Calculated properties

| Crystal | Symmetry | System | Method | Mass-weighted atomic displacement between the relaxed -1 and -2 charge states [amu^½ Å] | Largest atomic displacement between the -1 and -2 charge states [Å] |
|---|---|---|---|---|---|
| monoclinic hafnium oxide | P21/c, No. 14 | Co incorporated on the Hf sublattice, spin state with total moment 4 μB for defect charge -1 and 3 μB for defect charge -2 | HSE06 hybrid DFT | 1.90 | 0.14 |